Calculated properties

the reaction cyclo[CH2CH2CH2CH2CH2CH]* → cyclo[CH2CH2CH2CH2CHCH]* + H* on Si-terminated C49-TiSi2(021) (axes a < c < b); r²SCAN+rVV10//rev-vdW-DF2 (remark: not checked against measurements); reaction energy (each species adsorbed separately) 0.16 eV
SiHCl* → SiH* + Cl* on Ru(0001); optB88-vdW//rev-vdW-DF2 (remark: not checked against measurements); reaction energy (each species adsorbed separately) -0.46 eV